DFT results

DFT-PBEsol run on TiW (Pm-3m), +1% biaxial strain in the (001) plane finished: volume per atom = 15.6 Å³ per atom
PET-OMat-S (machine-learned potential) run on LiCNi3 (Pm-3m, #221) finished: volume per atom = 10.5 Å³ per atom
MACE-MPA-0 (machine-learned potential) run on InBPAs (R3m, #160) finished: volume per atom = 20.2 Å³ per atom
DFT-r2SCAN run on InAlPAs (Pm) finished: volume per atom = 24.2 Å³ per atom